Calculated properties

compound & symmetry & case & method & remark & result \\
\hline
cation-codoped polar orthorhombic Hf₀.₅Zr₀.₅O₂ containing La (6.25% of cation sites) and Ta (6.25% of cation sites) & - & (001) film at -2% biaxial strain, one quasi-random Hf14Zr14La2Ta2O64 cell, uniform polarization reversal through the tetragonal structure & DFT (r2SCAN) & the same calculation in r2SCAN+rVV10 missed its lab check; real films switch at far lower fields & intrinsic coercive field from max. dE/dP along the path, forward switching 10.1 MV/cm; homogeneous-switching coercive field from the path's steepest slope, backward 11.4 MV/cm \\
β-Ga2O3 & C2/m & Se on O's site, charge +2, on the O site with 3 Ga at 1.84 to 1.94 Å & DFT (r2SCAN) & - & Bader charge of one Ga atom 3.0 Å from the defect center 1.90 e; avg. Bader charge (2 O sites, 3.0 Å from defect center) -1.29 e; avg. Bader charge (2 O sites, 3.1 Å from defect center) -1.29 e; Bader charge of one Ga atom 3.1 Å from the defect center (lower value of the 2 types at that distance) 1.91 e; Ga QTAIM charge (single atom, 3.1 Å from the defect centre, higher-valued of 2 site types there) 2.00 e; Bader charge of one O atom 3.2 Å from the defect center -1.27 e \\
non-crystalline In-Zn oxide of metal composition In:Zn = 1:1 & - & O atom (bonded to 1 In and 3 Zn at 1.92 to 2.16 Å), defect-free, quenched sample 6 & HSE06 on r2SCAN geometries & such values missed their lab check; a learned potential made the glass & ¹⁷O quadrupolar coupling constant C_Q -1.99 MHz \\
gaseous Sr(O2CH) & - & name: (formato)strontium & binary-encounter-Bethe (BEB) theory on G0W0 levels//ωB97X-D3(BJ) & not checked against measurements & total EI cross section (8 eV) 1.80 Å²; total EI cross section (10 eV) 2.77 Å²; total EI cross section (12 eV) 3.56 Å²; total EI cross section (15 eV) 4.72 Å²; total EI cross section (20 eV) 6.36 Å²; total EI cross section (30 eV) 8.31 Å² \\
amorphous In-Ga-Zn-O (In:Ga:Zn = 3:2:1) & - & O atom (neighbours Ga at 1.88 Å (which has 4 O), Ga at 1.92 Å (4 O), In at 2.21 Å (5 O), In at 2.38 Å (5 O); 2.46 Å from the defect) at an O vacancy holding one H (charge +1; as H on metal; the missing O was bonded to 1 In, 2 Ga and 1 Zn; nearest metals Ga at 1.9 Å, In at 2.4 Å, Zn at 2.5 Å, Ga at 2.6 Å and Ga at 3.5 Å) & DFT (r2SCAN) & such values missed their lab check; a learned potential made the glass & ¹⁷O quadrupolar coupling constant C_Q -2.95 MHz; η (EFG) 0.46 \\
β-silicon nitride & - & nearest-neighbor Si(N)–Al(Si) pair, on the N site with 3 Si neighbours at a mean 1.73 Å, net spin 0 μB at charge +2 and 1 μB at charge +1 & DFT (r2SCAN) & it has rearranged away from the named sites; one charge is never the lowest (negative U); from an extrapolated curve; such barriers missed their lab check, and real ones can be far lower & height of the crossing point above the initial-state minimum in the configuration coordinate diagram, electron capture at q = +2 2.48 eV \\
zinc oxide & - & nearest-neighbor Na(Zn)–Na(Zn) pair, charge -1, spin 1/2, about Cs symmetry, nucleus: O with 2 Zn at 1.98 Å and 2 Na at 2.25 to 2.27 Å, with the most spin & r2SCAN on HSE06 geometries & in a test radical the isotropic part was over 25% off the all-electron value & ¹⁷O isotropic hyperfine coupling constant -55.9 MHz; anisotropic part b of the ¹⁷O hyperfine interaction (A∥ = a_iso + 2b) -73.3 MHz \\
non-crystalline Ga-Zn oxide of metal composition Ga:Zn = 1:2 & - & O atom (neighbours Ga at 1.93 Å (which has 3 O), Zn at 1.94 Å (4 O), Zn at 1.99 Å (4 O), Zn at 2.04 Å (3 O); 2.41 Å from the defect) at an O vacancy holding two H (charge 0; as two H on metals; the missing O was bonded to 1 Ga and 3 Zn; nearest metals Ga at 1.7 Å, Zn at 2.2 Å, Zn at 2.4 Å, Zn at 2.5 Å and Zn at 3.3 Å) & r2SCAN ΔSCF & not checked against measurements; a learned potential made the glass; includes a lasting rearrangement of the glass & O 1s chemical shift in binding energy, referenced to the average of all O sites in the defect-free film 0.25 eV \\
interstitial H at the asymmetric 52.2° grain boundary (3 -4 0)/(2 -11 10) (Σ75) in bcc Mo & - & site ranked 190 of 210 from the most stable by a learned potential, 0.67 solute atoms per nm² & RPBE & not checked against measurements & segregation energy vs. lowest-energy bulk site in Mo (E_seg < 0: bound) -0.07 eV \\
an O dangling bond (backed by two Hf) with F in place of the O near the interface of amorphous HfO2 on monolayer MoS2 & - & 1.2 Å into the amorphous HfO2 from interface 1 & HISS & one site in one model; shallow levels aren't counted & charge state of lowest formation energy for EF from Ev to Ec of monolayer MoS₂ 0.00 e \\
HfO₂/SiO₂ gate stack on Si(001) & - & O atom (bonded to 2 Si at 1.62 to 1.64 Å with an angle of 149°; 2.0 Å from the defect's centre; at the Si/SiO2 interface at the channel's lower face) at a Si dangling bond (backed by two Si and one O) with added F (charge 0; 0.1 Å into the amorphous SiO2 from the Si/SiO2 interface at the channel's lower face) in a stack & r2SCAN ΔSCF on HSE06 geometries & atoms' shifts narrowly missed their lab check; one small model of the interface & O 1s core-electron binding energy (CEBE) minus its mean inside the amorphous SiO₂ on the channel's top face without the defect -1.02 eV \\
bare bixbyite In2O3(111) & - & surface In atom (bonded to 5 O, and to N of the adsorbate; 0.9 Å below the adsorbate-free surface's top heavy atom; one of 2 alike) beside intact adsorbed Hf(NEtMe)4, coverage 0.56 per nm² & HSE06 ΔSCF on r2SCAN+rVV10 geometries & its lab check passed, but had no case like this & In 3d5/2 core-level shift with respect to the substrate line 0.10 eV \\
N vacancy with added OH near the interface of Al2O3 on GaN(0001) & - & 1.5 Å into the GaN from interface 1, the Ga face, (0001), of GaN against Al2O3 & DFT (r2SCAN) & one site in one model; the defect moves or rebonds away from this site; includes a wider rearrangement of the stack; the passivant doesn't stay bonded at the defect; not checked against measurements & energy released on binding a free OH radical (positive if bound), charge +2 throughout 4.28 eV; binding energy relative to an isolated OH radical (positive if bound), EF at the middle of the GaN gap 3.49 eV; energy released on binding a free OH radical, EF at the CBM of GaN 4.08 eV \\
Zn_Hf point defect close to the interface of amorphous HfO₂ on amorphous InGaZnO₄ & - & 0.5 Å into the amorphous HfO2 from interface 2, at a site bonded to 8 O & DFT (r2SCAN) & one site in one model; a metastable level in HSE06; the glass itself may hold the carrier; involves a charge at which the stack's own anions bond to each other; not converged with the cell's size; the same calculation in HSE06 missed its lab check & (0/-1) charge transition level above the VBM of amorphous InGaZnO₄ 0.80 eV \\
non-crystalline In-Ga oxide of metal composition In:Ga = 2:1 & - & O atom (bonded to 4 In at 2.17 to 2.22 Å), defect-free, quenched sample 5 & DFT (r2SCAN) & such values missed their lab check; a learned potential made the glass; the sign means little, as η is near 1 & ¹⁷O quadrupolar coupling constant C_Q -1.12 MHz; η (EFG) 0.98 \\
bixbyite yttrium oxide & - & nearest-neighbor Si(Y)–Al(Y) pair, charge 0, spin 1/2, on the Y site with 6 O at a mean 2.28 Å and the Y site with 6 O at a mean 2.28 Å, about C1 symmetry & r2SCAN on HSE06 geometries & this charge is never the stable one & total net spin on aluminum atoms 0.00 electrons; total net spin on oxygen atoms 0.38 electrons; total net spin on silicon atoms 0.01 electrons; total net spin on yttrium atoms 0.61 electrons \\